Simulation summary

alpha-BeO, O vacancy (V_O), charge-state-specific ground-state geometry / DFT-r2SCAN (remark: not checked against measurements) / relaxation volume (charge +1, Fermi level at the valence band top): 1.7 Å³ / relaxation volume (charge +1, Fermi level at the conduction band bottom): 9.6 Å³ / slope of the formation energy with tensile biaxial strain in the (001) plane (charge +1, Fermi level at the valence band top): 15 meV/% / slope of the formation energy with tensile strain under uniaxial stress along [100] (charge +1, Fermi level at the valence band top): 6 meV/%
HCOOH* + F* → HCOO* + HF* on Mo(110) (10.7 F/nm² precoverage), in-plane cell area 1.12 nm² / harmonic transition-state theory on optB88-vdW//rev-vdW-DF2 (remark: the same calculation in rev-vdW-DF2 missed its lab check on clean surfaces' barriers; an adsorbed state may be short-lived; the layer rearranges into a higher form than its reference, and a lower one may exist; the layer has a lower arrangement that the search missed) / log10 of the backward rate constant in s⁻¹ (300 °C, per site at unit coverages): 10.1
CH₃NCH₂CH on the Ni/Si-terminated (111) surface of NiSi / optB88-vdW//rev-vdW-DF2 (remark: the same calculation in rev-vdW-DF2 missed its lab check) / formation energy (against CH4(g), NH3(g) and H2(g)): 1.48 eV
C40 NbSi2 in P6422 / RPA@PBEsol//rev-vdW-DF2 (remark: not checked against measurements) / formation energy: -0.54 eV per atom [experimental value: formation enthalpy = -32.1 kcal/mol, or -0.464 eV/atom (298 K)]
gas-phase dissociation dmbd⁺ → CH3C(CH2)C(CH2)2 + H⁺, parent molecule: 2,3-dimethyl-1,3-butadiene / ωB97M-V//ωB97X-D3(BJ) (remark: not checked against measurements) / dissociation energy at 0 K: 8.90 eV
the gas-phase abstraction GeCl4 + CH3 → GeCl3 + CH3Cl / ωB97X-D3(BJ) / reaction entropy at 298 K and 1 bar: 26.2 J/(mol K) / zero-point contribution to the reaction enthalpy: 16.6 kJ/mol
sapphire (Al₂O₃), C–C complex (C_Al–C_Al), charge-state-specific ground-state geometry / DD-r2SCAN (remark: not checked against measurements) / lowest principal value of the elastic dipole (positive if it expands the crystal) (charge +2, Fermi level at the valence band top): -13.9 eV / middle principal value of the elastic dipole (positive if it expands the crystal) (charge +2, Fermi level at the valence band top): -6.4 eV / highest principal value of the elastic dipole (positive if it expands the crystal) (charge +2, Fermi level at the valence band top): 29.2 eV
2H-MoS₂ in P6₃/mmc, O–O complex (O_S–O_S), 2H polytype, at the measured lattice, charge 0, atom: Mo with 2 O at 2.06 Å and 4 S at 2.40 Å, 2.1 Å from the defect / r2SCAN ΔSCF (remark: such values missed their lab check, which had only other elements) / core-level Mo 3d binding-energy shift (relative to the perfect crystal): 0.47 eV / initial-state part of the Mo 3d shift (relative to the perfect crystal): 0.47 eV / final-state (screening) part of the Mo 3d shift (relative to the perfect crystal): 0.00 eV
amorphous In-Ga-Zn oxide (In:Ga:Zn = 1:1:2), O atom (bonded to 2 In, 1 Ga and 1 Zn; 2.86 Å from the defect) at an O vacancy (charge 0; the missing O was bonded to 1 Ga and 2 Zn; nearest metals Ga at 1.5 Å, Zn at 1.6 Å, Zn at 1.7 Å, Zn at 3.2 Å and Ga at 3.3 Å) / DFT-r2SCAN (remark: such values missed their lab check; a learned potential made the glass) / quadrupole coupling C_Q of ¹⁷O: 3.70 MHz / field-gradient asymmetry η: 0.49
clean Co(0001) surface, W atom (in C5O5W; bonded to 5 C, and to 3 Co of the surface) of reacted W(CO)6 (split into C5O5W (on Co) and CO (on Co)), adsorbed at an areal density of 1.19/nm² / r2SCAN+rVV10 (remark: other products may be lower) / shortest bond length W-C: 2.01 Å / longest bond length W-C: 2.16 Å / shortest bond length W-Co (to the surface): 2.52 Å / longest bond length W-Co (to the surface): 2.90 Å / height above the adsorbate-free surface's top heavy atom: 2.2 Å
NH₂/NH-terminated amorphous Si₃N₄ (4.3 NH₂/nm², 4.3 NH/nm²), reaction [C3H4F3S]* + MoCl5 → Cl* + [C3H4F3S]MoCl4 at a full inhibitor layer of CF3C2H4SH (bound by CF3C2H4SH + NH2* → C3H4SF3* + NH3; 3.4 per nm²), supercell area 1.16 nm², p_gas = 10 Pa / transition-state theory on r2SCAN+rVV10 (remark: not checked against measurements; an unconfirmed saddle; its edge-sharing tetrahedra may be unusually reactive; one patch of a glass that a learned potential made; the separated products may be too high; the slab has a lower form; with estimated vibrations) / log10 of the net rate per site in s⁻¹, ignoring competing reactions (250 °C): -9.3 / log10 of the net rate per site in s⁻¹, ignoring competing reactions (400 °C): -7.7 / log10 of the net rate per site in s⁻¹, ignoring competing reactions (550 °C): -6.6
zinc-blende Ge₀.₅Si₀.₅, Si-site vanadium, ordered cell, defect charge -1, 2S = 2 / DFT-r2SCAN / displacement of V from the lattice site: 0.00 Å
Re(0001) with 3.8×10¹⁴ cm⁻² F adsorbed on the terrace, etch step *ReF2 + *F → ReF3(g) (the Re is an adatom, and takes F from the terrace), surface area of 1.05 nm² per cell / r2SCAN+rVV10 (remark: the open-shell product is less sure) / zero-point correction to the reaction energy (to the separated products): -0.02 eV
CsK2 in P63/mmc, r2SCAN structure / r2SCAN + SOC + Boltzmann transport with a constant mean free path (remark: the same calculation in r2SCAN missed its lab check) / ordinary weak-field Hall coefficient at 295 K (negative if electron-like) (field along a): -6.58 ×10⁻¹⁰ m³/C / ordinary weak-field Hall coefficient at 295 K (negative if electron-like) (field along c): -0.588 ×10⁻¹⁰ m³/C / ordinary weak-field Hall coefficient at 295 K (negative if electron-like) (averaged over directions): -4.58 ×10⁻¹⁰ m³/C
surface-hydroxylated m-HfO₂(1̄11) (2.3 OH_t and 2.3 OH_br per nm²), O atom (bonded to Ru, and to Hf of the surface; one of 2 alike) of intact adsorbed RuO4, adsorbed at an areal density of 0.76/nm² / r2SCAN ΔSCF on r2SCAN+rVV10 geometries (remark: its lab check passed, but had no case like this; less sure, as electrons probably drifted into a level that the hole pulls down) / core-level O 1s binding energy (from the vacuum level of the adsorbate-free surface, calibrated to one measured line): 535.60 eV / core-level O 1s binding-energy shift (relative to the substrate's own line): 0.40 eV / final-state (screening) part of the O 1s shift (relative to the substrate's own line): -0.84 eV
conversion of adsorbed N₂H₄ to 2 NH₂ adsorbates on acac/Rh(111) at a surface ligand density of 1.3 nm⁻², 1.57 nm² cell, acac: acetylacetonate / RPBE//rev-vdW-DF2 (remark: any barrier to entering the layer is left out) / energy of the transition state relative to the gas-phase reactant: -0.30 eV
bare Al(111), reaction HfCl4 → HfCl3* + Cl* (dissociative adsorption), 1.10 nm² cell / r2SCAN+rVV10 (remark: this method missed its lab check on barriers) / activation barrier (from the adsorbed state): 0.38 eV / transition-state energy (relative to the separated reactants): -0.50 eV / reverse barrier: 0.06 eV / overall barrier (largest rise from any state to a later one): 0.38 eV
AlN(0001) surface with three F atoms per four surface Al atoms, Cl atom (in Cl3Si; bonded to Si; Cl-Si 1.98 Å; one of 2 alike) of reacted SiCl4 (split into Cl3Si (on F) and Cl (on Al)), adsorbed at an areal density of 1.00/nm² / r2SCAN ΔSCF on r2SCAN+rVV10 geometries (remark: its lab check passed, but had no case like this; the slab has an unscreened polarization field; the slab's own field lowers the top's lines by roughly 0.55 eV against the substrate's; other products may be lower) / core-level Cl 2p3/2 binding energy (from the vacuum level of the adsorbate-free surface, calibrated to one measured line): 206.83 eV
CH₃NCH₂ on tetragonal MoSi₂(112) with Si termination / RPBE//rev-vdW-DF2 (remark: the same calculation in rev-vdW-DF2 missed its lab check on binding energies) / harmonic free energy of adsorption at 10 Pa (200 °C): 0.53 eV / harmonic free energy of adsorption at 10 Pa (300 °C): 0.80 eV / harmonic free energy of adsorption at 10 Pa (400 °C): 1.07 eV
the reaction SiH3SiH2SiH2* → SiH3SiH2* + SiH2* on Si-terminated ZrSi2(021) (axes c < a < b) / rev-vdW-DF2 (remark: not checked against measurements) / reaction energy (each species adsorbed separately): -0.63 eV
single Cu adatom on one pseudomorphic layer of W grown on Ta(110) / RPBE (remark: the same calculation in r2SCAN+rVV10 missed its lab check on metal adatoms; the added element's arrangement is assumed) / adsorption energy from the free atom (negative if bound): -3.017 eV
amorphous InZnO_x (In/Zn = 1/5), O atom (bonded to 1 In and 3 Zn at 1.90 to 2.23 Å), quenched, defect-free, sample ID 1 / LAK on r2SCAN geometries (remark: such values missed their lab check; a learned potential made the glass) / quadrupole coupling C_Q of ¹⁷O: -2.40 MHz
amorphous InGaZnO_x (In/Ga/Zn molar ratio 4/2/3), Zn atom (bonded to 4 O; 2.72 Å from the defect) at an O vacancy holding one H (charge -1; as H on metal; the missing O was bonded to 3 In; nearest metals In at 1.4 Å, In at 2.1 Å, In at 2.3 Å, Zn at 2.9 Å and Zn at 3.3 Å) / LAK on r2SCAN geometries (remark: such values missed their lab check; a learned potential made the glass; it may ionize in a larger cell; metals trap two of the electrons, and in HSE06 such forms are almost never as stable as charge +1) / quadrupole coupling C_Q of ⁶⁷Zn: -18.3 MHz
Cl substituting for Ir at the Σ3 (111)[11̄0] symmetric tilt grain boundary in IrAl with the CsCl structure, one segregated atom for every 0.62 nm² of boundary / DFT-r2SCAN (remark: not checked against measurements; the fracture surfaces are metastable) / Rice-Wang change in the work of separation per solute atom (negative if embrittling) (solute at its most stable site on either fracture surface): -4.38 eV / change in the work of separation per area (solute at its most stable site on either fracture surface): -1.13 J/m² / free-surface segregation energy from a substitutional site in bulk IrAl (negative if bound) (solute at its most stable site on either fracture surface): -7.34 eV
a parallel bilayer of HfS2 on H-MoTe2 in AbA BcA stacking, sites lettered from the bottom, anions in capitals, strained to a common lattice / HSE06-D3(BJ) on r2SCAN+rVV10 geometries (remark: not checked against measurements) / electrostatic potential step (vacuum above minus below): -46.2 mV
monoclinic ZrO₂ in P2₁/c, Mg–vacancy complex (Mg_Zr–V_O), charge 0, on the O site with 3 Zr at 2.05 to 2.16 Å, atom: Mg with 6 O at 2.03 to 2.28 Å, part of the defect / HSE06 ΔSCF on r2SCAN geometries (remark: such values missed their lab check, which had only other elements; the frozen core may make Mg's shifts 10 to 20% too large) / core-level Mg 2p binding-energy shift (relative to Mg on Zr's site at charge -2): 0.41 eV
gaseous Co(CO)3(NO), 10 Pa in 100 Pa of N2 / unimolecular rate theory on r2SCAN-D4//PBE0-D3(BJ) (remark: the same calculation in ωB97M-V missed its lab check on main-group rates; the program warned about an electronic state) / log10 of an upper bound on the total one-step unimolecular decomposition rate in s⁻¹ (100 °C): -7.8 / log10 of an upper bound on the total one-step unimolecular decomposition rate in s⁻¹ (200 °C): -2.4 / log10 of an upper bound on the total one-step unimolecular decomposition rate in s⁻¹ (300 °C): 0.6 / log10 of an upper bound on the total one-step unimolecular decomposition rate in s⁻¹ (400 °C): 2.5 / temperature at which an upper bound on the total one-step unimolecular decomposition rate reaches 0.01 s⁻¹: 210 °C
cubic Y₂O₃, O-site F (F_O) / DD-RSH-CAM (remark: a lower state may be missing; this method missed its lab check on levels) / zero phonon line (hole capture at charge 0): 6.11 eV / relaxation energy (hole capture at charge 0): 1.36 eV / mean phonon energy (hole capture at charge 0): 52 meV / lower bound on the Huang Rhys factor (hole capture at charge 0): 26.2 / classical barrier to nonradiative capture (hole capture at charge 0): 4.13 eV / emission peak if radiative (hole capture at charge 0): 4.75 eV
OH-terminated α-cristobalite SiO₂(101) bearing 4.9 single Si–OH groups per square nanometer, surface O atom (bonded to H and Si, and to Al of the adsorbate; 0.1 Å below the adsorbate-free surface's top heavy atom) beside the adsorbed product of the step O-H* + AlMe2(OiPr) → O-AlMe(OiPr)* + CH4, adsorbed at an areal density of 0.61/nm² / r2SCAN ΔSCF on r2SCAN+rVV10 geometries (remark: its lab check passed, but had no case like this; the product may have lower forms) / core-level O 1s binding energy (from the vacuum level of the adsorbate-free surface, calibrated to one measured line): 539.99 eV / core-level O 1s binding-energy shift (relative to the substrate's own line): 2.02 eV / initial-state part of the O 1s shift (relative to the substrate's own line): 1.72 eV / final-state (screening) part of the O 1s shift (relative to the substrate's own line): 0.30 eV
initially bare bixbyite In₂O₃(111) surface after replacement of 5.1 O/nm² with F (2 F per O replaced), removal of one surface atom as InF3(g), surface area of 1.78 nm² per cell / rev-vdW-DF2//r2SCAN+rVV10 (remark: not checked against measurements; a rebuilt layer, which a real surface needn't reach; an upper bound) / removal energy (at the easiest site found, with any ligands taken from the surface): 4.72 eV
β-Ga2O3 in C2/m, W on Ga's site, on the Ga site with 6 O neighbours at a mean 2.00 Å, net spin 0 μB at charge +3 and 1 μB at charge +2 / HISS (remark: such values missed their lab check) / relaxation energy (charge +3, from the geometry of charge +2): 1.22 eV / Huang Rhys factor (charge +3, from the geometry of charge +2): 28 / effective phonon energy (charge +3, along the +3/+2 configuration coordinate): 38 meV / relaxation energy (charge +2, from the geometry of charge +3): 1.26 eV / Huang Rhys factor (charge +2, from the geometry of charge +3): 29 / effective phonon energy (charge +2, along the +3/+2 configuration coordinate): 39 meV
gaseous GaMe3(NHMe2)⁺, doublet, cation of: (dimethylamine)trimethylgallium / ωB97X-D3(BJ) / shortest Ga-C distance (center to ligand): 1.947 Å / longest Ga-C distance (center to ligand): 2.420 Å / Ga-N distance: 2.067 Å / smallest C-Ga-C angle: 97 degrees / largest C-Ga-C angle: 140 degrees / smallest C-Ga-N angle: 98 degrees